When a random solid solution of Y<sub>0.25</sub>Ca<sub>0.75</sub>VO<sub>3</sub> (Pnma, no. 62) is calculated with r2SCAN+U, the average sphere-integrated spin moment magnitude per V atom is 0.94 μB.
We ran r2SCAN with HSE06 band edges on S on Cd's site in Cd3ZnS4 (P-43m) (remark: further charges may be stable) and found that its number of unpaired spins in charge state +2 is 0.00, its number of unpaired spins in charge state +1 is 1, its number of unpaired spins in charge state 0 is 0.00 and its number of unpaired spins in charge state -2 is 0.00.
We ran HSE06 on the (N<sub>Si</sub> + Au<sub>Si</sub>) complex in diamond cubic elemental silicon (Fd-3m, no. 227) and found that its E(+1/0) - E<sub>VBM</sub> is 0.18 eV, its E<sub>CBM</sub> - E(+1/0) is 0.96 eV, its E(0/−1) - E<sub>VBM</sub> is 0.75 eV and its E<sub>CBM</sub> - E(0/−1) is 0.40 eV.
We ran DD-RSH-CAM on W<sub>Hf</sub> in 1T-hafnium(IV) sulfide and found that its emission FWHM at room temperature for hole capture in charge state -1 is 0.37 eV.
When uranium dialuminide (Fd-3m, no. 227) is calculated with r²SCAN, the formation energy from the elements is -0.3 eV per atom. Measurements on it find a formation enthalpy of -22.2 kcal/mol (298 K).
When P<sub>i</sub> in hafnon (hafnium(IV) silicate) (growth conditions most conducive to defect formation) is calculated with r2SCAN with HSE06 band edges (remark: further charges may be stable), the formation energy in the -2 charge state with the Fermi level at the valence band maximum is 17.36 eV and the formation energy in the -3 charge state with the Fermi level at the valence band maximum is 22.08 eV.
We ran r²SCAN on diffusion of interstitial F in α-quartz silicon(IV) oxide (charge state -1) (remark: this method missed its lab check) and found that its barrier height for migration in the [0 0 1] direction is 0.28 eV.
When ordered CdGeAs<sub>1.5</sub>P<sub>0.5</sub> (110) (C2, no. 5) (top layer half a layer of As, then Cd, from the bulk band edges) is calculated with HSE06, the valence band maximum below the vacuum level is 4.6 eV.